Computed values

Nb6WAl (Cmmm) by DFT (PBEsol) => elastic Debye temperature θD 344.9 K
trigonal ordered Mg0.75Cd0.25O (P3m1, #156) by DFT (PBEsol) => elastic Debye temperature θD 423.7 K
orthorhombic BaCaAg2Sn2 (Imm2, #44) by DFT (PBEsol) => elastic Debye temperature θD 216.4 K
monoclinic V4Pt (C2/m, #12) by DFT (PBEsol) => elastic Debye temperature θD 395.9 K
orthorhombic Ta5Mo (Cmmm, #65) by MACE-MPA-0 (machine-learned potential) => elastic Debye temperature θD 221.8 K
orthorhombic Ga3AlN2P2 (Amm2, #38) by PET-OMAD-S (machine-learned potential) => elastic Debye temperature θD 499.9 K
tetragonal LiZn2AlS4 (I-42m, #121) by DFT (PBEsol) => elastic Debye temperature θD 369.7 K
tetragonal Mg2Cd2ZnTe5 (I-4m2, #119) by DFT (PBEsol) => elastic Debye temperature θD 176.6 K
orthorhombic Pt4AgTi4Cu (Pmm2, #25) by EAM (force field) => elastic Debye temperature θD 240.5 K
tetragonal AgCuAl2Se4 (I-42m, #121) by DFT (PBEsol) => elastic Debye temperature θD 250.2 K
tetragonal Ga4NP2Sb (P-4m2, #115) by HSE06 hybrid DFT => elastic Debye temperature θD 395.2 K
alpha-SnS (Pnma, #62), at 3 GPa by DFT (PBEsol) => elastic Debye temperature θD 280.7 K; vs measured: SnS (Pnma) at ambient pressure: Debye temperature 190 K (effective lattice temperature seen by Sn, high-temperature region, 119Sn Mössbauer recoil-free fraction)